{"compound": "BiAl3O6", "space_group": "R3", "method": "MACE-MPA-0 (machine-learned potential)", "formation energy [eV atom⁻¹]": -2.59}